Computed values

When AgGa2O2(AsO4) (space group C2/c) is calculated with r2SCAN meta-GGA, the density is 5.20 g/cm³.
We ran r2SCAN meta-GGA on CeAuPb (space group P63/mmc) and found that its density is 11.3 g/cm³.
We ran r2SCAN+U on Rb2Co2O3 (space group Pnma) and found that its density is 3.92 g/cm³.
We ran r2SCAN meta-GGA on Nd3Co13B2 (space group P6/mmm) and found that its density is 8.48 g/cm³.
We ran r2SCAN+rVV10 on BaZnAl (space group Cmcm) (remark: elastically unstable) and found that its density is 4.14 g/cm³.
We ran r2SCAN+rVV10 on GeTaF7 (space group P21) and found that its density is 5.47 g/cm³.
When PtIn6Bi2 (space group P-62m) is calculated with r2SCAN+rVV10 (remark: elastically unstable), the density is 9.21 g/cm³.
We ran r2SCAN meta-GGA on LaMgPdSn2 (space group I-4m2) and found that its density is 6.98 g/cm³.
When BaGaH5 (space group P21) is calculated with r2SCAN meta-GGA, the density is 3.59 g/cm³.
When Sr6CrRu2O12 (space group C2/m) is calculated with r2SCAN+U, the density is 5.67 g/cm³.
When PuBr2F (space group P63/mmc) is calculated with r2SCAN+rVV10, the density is 6.90 g/cm³.
When La2AuGa4Al3 (space group P-4m2) is calculated with r2SCAN meta-GGA, the density is 6.77 g/cm³.
We ran r2SCAN meta-GGA on La6NbO12 (space group R-3) and found that its density is 6.08 g/cm³.
When Ca2Pt3CuSn4 (space group P-4m2) is calculated with r2SCAN meta-GGA, the density is 9.06 g/cm³.
When La12Co6Pt (space group Im-3) is calculated with r2SCAN meta-GGA, the density is 7.28 g/cm³.
We ran r2SCAN+U on FePdO4 (space group I41md) and found that its density is 6.10 g/cm³.
We ran r2SCAN meta-GGA on Sr2Au4SnSi3 (space group P-4m2) and found that its density is 9.13 g/cm³.
We ran r2SCAN+U on CuMn3O8 (space group R-3m) and found that its density is 4.50 g/cm³.
When Mn(H2PO2)2 (space group R-3) is calculated with r2SCAN meta-GGA, the density is 1.86 g/cm³.
We ran r2SCAN+rVV10 on PuHBr2 (space group P63/mmc) and found that its density is 7.18 g/cm³.
Experiment gives Cu12Sb4S13 (I-43m) a density of 4.99 g/cm³ (tetrahedrite). We ran r2SCAN meta-GGA on Cu12Sb4S13 tetrahedrite and found that its density is 5.06 g/cm³.
Experiment gives CaBr2 (Pnnm) a density of 3.4 g/cm³ (298 K). We ran r2SCAN+rVV10 on rutile-type CaBr2 (space group P42/mnm) and found that its density is 3.35 g/cm³.
When Ba2InSbAs (space group P21/m) is calculated with r2SCAN+rVV10, the density is 5.35 g/cm³.
We ran r2SCAN meta-GGA on Sc5HfIr6 (space group Immm) (remark: elastically unstable) and found that its density is 12.8 g/cm³.